Computed values

Q: What does HSE06-D3(BJ)//r2SCAN+rVV10 give for the reaction O-SiH(NMe2)2* → O-SiH2(NMe2)* + MeN=CH2 (β-hydride elimination; following O-H* + SiH(NMe2)3 → O-SiH(NMe2)2* + HNMe2; the grafted Si is bonded to one O of the surface) on amorphous SiO2 with 4.1 OH per nm² (1.45 nm² cell) (remark: not checked against measurements; one patch of a glass that a learned potential made)?
A: The ΔE‡ is 3.12 eV and the energy barrier of the reverse surface reaction, from adsorbed products is 1.54 eV.

Q: What does rev-vdW-DF2//r2SCAN+rVV10 give for the reaction SiH2Br2(g) → SiH2Br* + Br* (dissociative adsorption) at the two atoms of one dimer (bare Si and bare Si) on Si(001) 2x1 (rest of the surface covered with Cl) (periodic cell with a 2.36 nm² cross section) (remark: r2SCAN+rVV10 missed its lab check on barriers)?
A: The ΔE‡ relative to the adsorbed reactants is 0.11 eV, the transition state energy E$_{TS}$ referenced to the non-interacting reactants is -0.72 eV and the E$_{a}$,rev is 1.54 eV.